Computed values

Task: estimate the r2SCAN+rVV10 result for Ti3As4 (C2/m).
Answer: formation energy from the elements -0.8 eV atom⁻¹

Q: What does DFT (r2SCAN) give for Zr3Nb2Sn2Si (P63/mmc)?
A: The formation energy from the elements is -0.6 eV atom⁻¹.

Q: What does r2SCAN+rVV10 give for CuTiS2 (R3m)?
A: The formation energy from the elements is -1.1 eV atom⁻¹.

Task: estimate the r2SCANh result for NaMnRuF6 (P42nm).
Answer: formation energy from the elements -2.6 eV atom⁻¹

Q: What does DFT (r2SCAN) give for Fe2CoGa5 (P4/mmm)?
A: The formation energy from the elements is 0.0 eV atom⁻¹.

Q: What does r2SCAN+U give for MgV4O5 (C2/m)?
A: The formation energy from the elements is -2.3 eV atom⁻¹.

Task: estimate the hybrid DFT (HSE06) result for Sr4PbO6 (R-3c).
Answer: formation energy from the elements -2.3 eV atom⁻¹

Task: estimate the DFT (r2SCAN) result for CrNb11O12 (I4/mmm).
Answer: formation energy from the elements -2.2 eV atom⁻¹

Task: estimate the DFT (r2SCAN) result for ordered Cs0.875Li0.125Si (Pa-3).
Answer: formation energy from the elements -0.2 eV atom⁻¹

Q: What does DFT (r2SCAN) give for VFe2B4 (Immm)?
A: The formation energy from the elements is -0.5 eV atom⁻¹.

Q: What does DFT (r2SCAN) give for Nb6Mn6Ge4BSb (P-62m)?
A: The formation energy from the elements is -0.4 eV atom⁻¹.

Task: estimate the DFT (r2SCAN) result for KTa20Te10 (I4/m).
Answer: formation energy from the elements -0.3 eV atom⁻¹

Q: What does DFT (r2SCAN) give for Ti2SiO6 (P42/mcm)?
A: The formation energy from the elements is -3.0 eV atom⁻¹.

Q: What does DFT (r2SCAN) give for Ag10W3O14 (P2)?
A: The formation energy from the elements is -1.1 eV atom⁻¹.

Task: estimate the hybrid DFT (HSE06) result for Rb3AsTeS3 (Pnma).
Answer: formation energy from the elements -0.9 eV atom⁻¹

Task: estimate the DFT (r2SCAN) result for ScHf2N (P63/mmc).
Answer: formation energy from the elements -1.0 eV atom⁻¹